Sr6ZnIn (space group I4/mmm) / r2SCAN meta-GGA / resistivity–mean free path product along the worst axis: 57.9 ×10⁻¹⁶ Ω m²
Ba3NiO4 (space group R-3) / r2SCAN+U / stiffness coefficient c15: 1.2 GPa